Computed values

At the DFT-HSE06 level, a neutral indium vacancy defect (Vac_In) in In3AgPt2Y3 (#157) (27-atom cell, μi = μi(pure element)) (remark: doubtful: it includes the strain energy of another functional's geometry) shows a formation enthalpy of 1.30 eV.

At the DFT-HSE06 level, a neutral interstitial fluorine atom (F_i) in Cd4SSe3 (#25) (32-atom cell, μi = μi(pure element)) (remark: doubtful: it includes the strain energy of another functional's geometry) shows a formation enthalpy of -1.09 eV.

According to r²SCAN+rVV10, a neutral manganese vacancy defect (Vac_Mn) in ilmenite-type MnCoO3 (40-atom cell, μi = μi(pure element)) (remark: doubtful: it includes the strain energy of another functional's geometry) has a formation enthalpy of 6.42 eV.

According to MACE-MPA-0 (machine-learned potential), a neutral Rh-on-Ni antisite in Rh3Ni (Pmmm) (32-atom cell, Rh-rich) (remark: doubtful: the cells may differ in a second way, such as a distortion that only some of them made, so their differences needn't come from the stated change) has a formation enthalpy of 0.07 eV.

According to DFT (LDA), a neutral phosphorus vacancy defect (Vac_P) in Ga4N2PAs (#6) (32-atom cell, μi = μi(pure element)) (remark: doubtful: it includes the strain energy of another functional's geometry) has a formation enthalpy of 0.98 eV.

According to r²SCAN+rVV10, a neutral palladium-on-platinum antisite (Pd_Pt) in PdPtZrMg (#216) (32-atom cell, μi = μi(pure element)) has a formation enthalpy of 0.75 eV.

At the rVV10 level, a neutral interstitial fluorine atom (F_i) in Pt3TiSe8 (#164) (36-atom cell, μi = μi(pure element)) shows a formation enthalpy of -2.25 eV.

According to DFT-r2SCAN, a neutral sulfur vacancy defect (Vac_S) (site 1 of 2) in Zn4S3Te (#38) (32-atom cell, μi = μi(pure element)) has a formation enthalpy of 3.42 eV.

According to DFT (LDA), a neutral scandium vacancy defect (Vac_Sc) in NiScMg (#123) (24-atom cell, μi = μi(pure element)) (remark: doubtful: it includes the strain energy of another functional's geometry) has a formation enthalpy of 2.67 eV.

At the r²SCAN+rVV10 level, a neutral Ga-on-In antisite in Ni6InGa (P4/mmm) (32-atom cell, from the pure elements) shows a formation enthalpy of -0.80 eV.

According to DFT-r2SCAN, a neutral aluminum-on-titanium antisite (Al_Ti) (next to 2 Al, 4 Au and 6 Ti) in AlAu2Ti5 (#139) (32-atom cell, μi = μi(pure element)) has a formation enthalpy of -0.02 eV.

According to DFT-r2SCAN, a neutral Zr vacancy (site 2 of 2) in ZrO2 (C2/m) (36-atom cell, O-rich) (remark: doubtful: two programs disagree under PBEsol) has a formation enthalpy of 6.57 eV.

According to DFT-HSE06, a neutral S vacancy (site 3 of 7) in Cd7HgS7Se (R3m) (48-atom cell, from the pure elements) (remark: doubtful: it includes the strain energy of another functional's geometry) has a formation enthalpy of 3.02 eV.

According to DFT-HSE06, a neutral Cl interstitial in RbLi2YCl6 (R-3) (40-atom cell, from the pure elements) (remark: doubtful: it includes the strain energy of another functional's geometry) has a formation enthalpy of 1.04 eV.

At the DFT-r2SCAN level, a neutral cesium interstitial (Cs_i) in CsMg4SbBi2 (#123) (32-atom cell, μi = μi(pure element)) (remark: doubtful) shows a formation enthalpy of 3.26 eV.

According to r²SCAN+SOC, a neutral Ba interstitial in Ba4CaAl5Sn (P-6m2) (33-atom cell, from the pure elements) (remark: doubtful: it includes the strain energy of another functional's geometry) has a formation enthalpy of 2.29 eV.

At the r²SCAN-L level, a neutral Ti-on-Ni antisite in TiNiGe (P4/nmm) (24-atom cell, from the pure elements) (remark: doubtful: it includes the strain energy of another functional's geometry) shows a formation enthalpy of 0.83 eV.

According to rVV10, a neutral Se vacancy (next to 3 Hf) in HfTaS2Se2 (P3m1) (24-atom cell, from the pure elements) has a formation enthalpy of 3.36 eV.

At the PET-OMat-S (machine-learned potential) level, a neutral cobalt-on-iridium antisite (Co_Ir) in CoIr2Ti4 (#166) (28-atom cell, μi = μi(pure element)) shows a formation enthalpy of 1.22 eV.

At the DFT-r2SCAN level, a neutral Au vacancy in Ba2AuSi (R3m) (28-atom cell, from the pure elements) shows a formation enthalpy of 1.83 eV.

At the r²SCAN+rVV10 level, a neutral antimony interstitial (Sb_i) in paraelectric SbSI (#62) (24-atom cell, μi = μi(pure element)) shows a formation enthalpy of 3.09 eV.

According to DFT (LDA), a neutral Sn vacancy (site 2 of 3) in Ti2Sn3SSe9 (P1) (30-atom cell, from the pure elements) (remark: doubtful: it includes the strain energy of another functional's geometry) has a formation enthalpy of 2.96 eV.

According to optB86b-vdW, a neutral copper-on-aluminum antisite (Cu_Al) (next to 10 Al and 2 Cu) in Al7Cu (#225) (64-atom supercell, Al-rich conditions) (remark: doubtful: it includes the strain energy of another functional's geometry) has a formation enthalpy of -0.05 eV.

At the r²SCAN+SOC level, a neutral Se-on-Pb antisite (site 2 of 5) in Mg3Pb5S7Se (Cm) (48-atom cell, from the pure elements) (remark: doubtful: it includes the strain energy of another functional's geometry) shows a formation enthalpy of 1.97 eV.